According to optB86b-vdW, neutral Va<sub>Pt</sub> in trigonal PtTiS<sub>4</sub> [P-3m1, trigonal] (supercell size: 24 atoms, reference: pure elements) (remark: doubtful: it includes the strain energy of another functional's geometry) has a defect formation energy of 3.7 eV.